With r2SCAN meta-GGA, we obtain for RbNa3Mg4F12 in Pmc21 a total (electronic + ionic) dielectric constant of 8.9.

Calculations on BeCl₁₂Li₄Tl₂ in P1, triclinic with r²SCAN+rVV10 yield a total (electronic + ionic) dielectric constant of 10.1.

Calculations on TlRaLaF6 in I4mm with r2SCAN meta-GGA yield a total (electronic + ionic) dielectric constant of 10.9.

Calculations on VO2F in Cc with r2SCAN meta-GGA yield a total (electronic + ionic) dielectric constant of 23.8.